1. fluorinated monoclinic HfO2(-111), with 18.3 F per nm², surface Hf atom (bonded to 3 O and 4 F, and to O of the adsorbate; 2.1 Å below the adsorbate-free surface's top heavy atom) beside intact adsorbed acetone, coverage 0.76 per nm²: r2SCAN ΔSCF on r2SCAN+rVV10 geometries (remark: its lab check passed, but had no case like this; the surface is metastable, as it has a lower form; a bond of the surface opens; less sure for a transition metal in a compound) hafnium 4f7/2 core-electron binding energy shift (ΔCEBE) from the same level in the substrate 0.98 eV, initial-state Hf 4f7/2 chemical shift referenced to the substrate signal 0.76 eV, screening component of the substrate-referenced hafnium 4f7/2 binding-energy shift 0.22 eV